Calculated properties

Crystal  Symmetry  System  Functional  Remark  Result
Li2PtIn  F-43m  -  PBEsol  -  average volume per atom 15.6 Å³/atom
α-Sn  Fd-3m  +0.75% biaxial strain in the (110) plane  r2SCAN  -  N(E) within ~0.2 eV of E_F 0.035 states/eV per atom; strain-induced change in total energy 1.106 meV atom⁻¹; direction-averaged in-plane stress σ_ip (positive for tension) 0.649 GPa
CdCl2  R-3m  +2.4% biaxial strain in the (0001) plane  PBE+D3(BJ)  without LO-TO splitting  highest phonon wavenumber at q = 0 (without LO–TO splitting) 219 cm-1
Mg4PbSi  P4/mmm  -  PBEsol  -  ρ 3.892 g cm⁻³; ⟨d_NN⟩ 2.812 Å; mean separation ⟨d⟩ between lead and its 8 closest neighbors 2.898 Å; mean separation ⟨d⟩ between silicon and its 8 closest neighbors 2.795 Å